Simulation summary

a stack of MoS2, MoS2 and WS2 (bottom to top) in AbA CaC AcA stacking, sites lettered from the bottom, anions in capitals, strained to a common lattice by r2SCAN+rVV10 (remark: not checked against measurements) => vertical distance between the adjacent surface atomic planes of layers 1 and 2, counted from the bottom 3.100 Å, vertical distance between the adjacent surface atomic planes of layers 2 and 3, counted from the bottom 3.130 Å
a 4-layer stack of MoSe2 in AbA BcB AbA BaB stacking, sites lettered from the bottom, anions in capitals by r2SCAN+rVV10 => vertical distance between the adjacent surface atomic planes of layers 1 and 2, counted from the bottom 3.253 Å, vertical distance between the adjacent surface atomic planes of layers 2 and 3, counted from the bottom 3.246 Å, vertical distance between the adjacent surface atomic planes of layers 3 and 4, counted from the bottom 3.255 Å
van der Waals stack of 4 WSe2 monolayers in AbA/CaC/BcB/CbC registry, stacking listed bottom to top, anions in uppercase by LDA (remark: not checked against measurements) => vertical distance between the adjacent surface atomic planes of layers 1 and 2, counted from the bottom 3.082 Å, vertical distance between the adjacent surface atomic planes of layers 2 and 3, counted from the bottom 3.089 Å, vertical distance between the adjacent surface atomic planes of layers 3 and 4, counted from the bottom 3.066 Å
5-layer stack of MoS2 in AbA BcB CaC BcB AbA stacking, stacking listed bottom to top, anions in uppercase by LDA (remark: not checked against measurements) => vertical distance between the adjacent surface atomic planes of layers 1 and 2, counted from the bottom 2.889 Å, vertical distance between the adjacent surface atomic planes of layers 2 and 3, counted from the bottom 2.898 Å, vertical distance between the adjacent surface atomic planes of layers 3 and 4, counted from the bottom 2.898 Å, vertical distance between the adjacent surface atomic planes of layers 4 and 5, counted from the bottom 2.889 Å
3-monolayer-thick InSe film stacked AbbA/BccB/CaaC from bottom to top, stacking listed bottom to top, anions in uppercase by rev-vdW-DF2 (remark: not checked against measurements) => vertical distance between the adjacent surface atomic planes of layers 1 and 2, counted from the bottom 3.007 Å, vertical distance between the adjacent surface atomic planes of layers 2 and 3, counted from the bottom 3.007 Å
MoSe2/WSe2/WSe2 van der Waals heterostructure (bottom/middle/top) in the AbA/BaB/AbA configuration, stacking sequence read from the bottom up, capital letters denote anions, lattice-matched by strain by r2SCAN+rVV10 (remark: not checked against measurements) => vertical distance between the adjacent surface atomic planes of layers 1 and 2, counted from the bottom 3.259 Å, vertical distance between the adjacent surface atomic planes of layers 2 and 3, counted from the bottom 3.265 Å
5-layer stack of WS2 in AbA BcB CaC AcA CbC stacking, stacking listed bottom to top, anions in uppercase by rev-vdW-DF2 (remark: not checked against measurements) => vertical distance between the adjacent surface atomic planes of layers 1 and 2, counted from the bottom 3.051 Å, vertical distance between the adjacent surface atomic planes of layers 2 and 3, counted from the bottom 3.050 Å, vertical distance between the adjacent surface atomic planes of layers 3 and 4, counted from the bottom 3.055 Å, vertical distance between the adjacent surface atomic planes of layers 4 and 5, counted from the bottom 3.051 Å
a 5-layer stack of BN in Ab Bc Ca Bc Ca stacking, sites lettered from the bottom, anions in capitals by rev-vdW-DF2 (remark: not checked against measurements) => vertical distance between the adjacent surface atomic planes of layers 1 and 2, counted from the bottom 3.272 Å, vertical distance between the adjacent surface atomic planes of layers 2 and 3, counted from the bottom 3.261 Å, vertical distance between the adjacent surface atomic planes of layers 3 and 4, counted from the bottom 3.258 Å, vertical distance between the adjacent surface atomic planes of layers 4 and 5, counted from the bottom 3.269 Å
stack of α-In2Se3 (fourfold side down), α-In2Se3 (fourfold side down) and α-In2Se3 (fourfold side up) (bottom to top) in AbBcA BaAcB AcBbA stacking, stacking listed bottom to top, anions in uppercase by LDA (remark: not checked against measurements; rough, as the gap is nearly or fully closed) => vertical distance between the adjacent surface atomic planes of layers 1 and 2, counted from the bottom 2.843 Å, vertical distance between the adjacent surface atomic planes of layers 2 and 3, counted from the bottom 2.647 Å
4-layer stack of H-MoTe2 in AbA CaC AcA CaC stacking, stacking listed bottom to top, anions in uppercase by optB86b-vdW (remark: not checked against measurements) => vertical distance between the adjacent surface atomic planes of layers 1 and 2, counted from the bottom 3.452 Å, vertical distance between the adjacent surface atomic planes of layers 2 and 3, counted from the bottom 3.414 Å, vertical distance between the adjacent surface atomic planes of layers 3 and 4, counted from the bottom 3.409 Å
4-layer stack of WSi2N4 in AbBcBbA BcCaCcB CaAbAaC AbBcBbA stacking, stacking listed bottom to top, anions in uppercase by r2SCAN+rVV10 => vertical distance between the adjacent surface atomic planes of layers 1 and 2, counted from the bottom 2.996 Å, vertical distance between the adjacent surface atomic planes of layers 2 and 3, counted from the bottom 2.992 Å, vertical distance between the adjacent surface atomic planes of layers 3 and 4, counted from the bottom 2.996 Å